Compound & System & Functional & Remark & Second-order elastic constant C44 [GPa] & Second-order elastic constant C55 [GPa] & Second-order elastic constant C66 [GPa] \\
\hline
ZrO$_{2}$ (polar orthorhombic Pca2₁) doped with Eu on 12.5% of the cation sublattice and charge-balanced by vacancies on 3.12% of O sites & zero stress, single Zr$_{28}$Eu$_{4}$O$_{62}$ SQS, single domain, axis 1 ∥ long axis, axis 3 ∥ P (fluorite reference) & HSE06 hybrid DFT & not checked against measurements; a more distorted form of the stress-free polar phase is lower & 71 & 61 & 94 \\
polar orthorhombic ZrO$_{2}$ doped with 3.12% Mg (cation-site basis) with both compensating (1.56%) and uncompensated (1.56%) vacancies on the O sites & zero stress, single Zr$_{31}$MgO$_{62}$ SQS, single domain, axis 1 ∥ long axis, axis 3 ∥ P (fluorite reference) & r2SCAN meta-GGA & not checked against measurements & 78 & 73 & 107 \\
polar orthorhombic (Pca21) HfO$_{2}$ with Sr on 3.12% of the cation sites and Nb on 6.25% of the cation sites & zero stress, single Hf$_{29}$Nb$_{2}$SrO$_{64}$ SQS, single domain, axis 1 ∥ long axis, axis 3 ∥ P (fluorite reference) & DFT-LDA & not checked against measurements & 92 & 97 & 138 \\
HfO$_{2}$ (polar orthorhombic Pca2₁) doped with Eu on 18.8% of the cation sublattice and charge-balanced by vacancies on 4.69% of O sites & zero stress, single Hf$_{26}$Eu$_{6}$O$_{61}$ SQS, single domain, axis 1 ∥ long axis, axis 3 ∥ P (fluorite reference) & r2SCAN+rVV10 & not checked against measurements; the polar phase is strongly distorted; a more distorted form of the stress-free polar phase is lower & 70 & 62 & 70 \\
polar orthorhombic (Pca21) Hf$_{0.5}$Zr$_{0.5}$O$_{2}$ with Sr on 3.12% of the cation sites and Ta on 6.25% of the cation sites & zero stress, single Zr$_{15}$Hf$_{14}$Ta$_{2}$SrO$_{64}$ SQS, single domain, axis 1 ∥ long axis, axis 3 ∥ P (fluorite reference) & r2SCAN+rVV10 & not checked against measurements & 90 & 91 & 129 \\
titanium-doped Hf$_{0.25}$Zr$_{0.75}$O$_{2}$ in the polar Pca2_1 phase, Ti on 3.12% of cation sites & zero stress, single Zr$_{24}$Hf$_{7}$TiO$_{64}$ SQS, single domain, axis 1 ∥ long axis, axis 3 ∥ P (fluorite reference) & r2SCAN+rVV10 & not checked against measurements & 89 & 87 & 128 \\
polar orthorhombic (Pca21) Hf$_{0.5}$Zr$_{0.5}$O$_{2}$ with Zn on 6.25% of the cation sites and W on 6.25% of the cation sites & zero stress, single Hf$_{14}$Zr$_{14}$Zn$_{2}$W$_{2}$O$_{64}$ SQS, single domain, axis 1 ∥ long axis, axis 3 ∥ P (fluorite reference) & DFT-LDA & not checked against measurements & 82 & 86 & 112 \\
polar orthorhombic (Pca21) ZrO$_{2}$ with Ge on 6.25% of the cation sites and Sn on 6.25% of the cation sites & zero stress, single Zr$_{28}$Ge$_{2}$Sn$_{2}$O$_{64}$ SQS, single domain, axis 1 ∥ long axis, axis 3 ∥ P (fluorite reference) & r2SCAN+rVV10 & not checked against measurements & 77 & 40 & 93 \\